According to evGW0@r2SCAN, monoclinic ordered Ga₀.₇₅Al₀.₂₅P₀.₅Sb₀.₅ (Pm) has a theoretical widest DOS gap near the Fermi level EF of 0.577 eV and a theoretical energy of the lowest unoccupied state relative to the highest occupied state of 0.577 eV. According to HSE06, Re substituting for Si in Co3Si (P63/mmc) (1 in 6) has a ΔE_sub of 2.18 eV. At the HSE06 level, trigonal La₂Y₃LuO₉ (P3m1) shows a theoretical widest DOS gap near the Fermi level EF of 5.536 eV and a theoretical energy of the lowest unoccupied state relative to the highest occupied state of 5.536 eV. At the PET-MAD-S 1.6 (machine-learned potential) level, the (10-10) surface of Sc4Rh2AuCu (R-3m) (5.3 Å film) shows a surface energy per unit area of 1.58 J m-2. At the PBEsol level, the (11-20) surface of AuInBi (P63mc) (6.7 Å film) shows a vacuum work function of 4.40 eV. At the r2SCAN level, a neutral vacant Rh site in tetragonal RhAl₃ (P4₂/mnm) (calculated in a cell of 32 atoms) shows a density of states within about 0.4 eV of the Fermi energy of 0.218 states/eV per atom. According to PBEsol, Rh4Ni (Immm) has a lowest optical phonon frequency at Γ (imaginary shown as negative) of 122.0 cm-1. According to r2SCAN+D3(BJ), neutral interstitial Ta in orthorhombic TaNb₂WSe₈ (Pmm2) (calculated in a cell of 24 atoms) has a maximum change in position of a host atom of 0.178 Å. According to r2SCAN+D3(BJ)+SOC, a sheet of RhSbS3 (P21/m) (1 layer) has a formation energy from the elements of -0.43 eV/atom. At the vdW-DF3-opt2 level, a neutral Hf vacancy in HfTi3P2 (I4mm) (30-atom cell, from the pure elements) (remark: doubtful: it includes the strain energy of another functional's geometry) shows a defect formation enthalpy ΔHf of 3.63 eV. At the HSE06 level, the (010) surface of CsCo3O6 (C2/m) (8.4 Å film) shows a total magnetic moment per atom of 0.40 Bohr magnetons per atom. According to BEEF-vdW, neutral antisite Ni on the Hf sublattice in hexagonal Hf₃Rh₃Ni₂B (P6̄2m) (27-atom cell, chemical potentials of the pure elements) (remark: doubtful: it includes the strain energy of another functional's geometry) has a defect formation enthalpy ΔHf of 1.73 eV.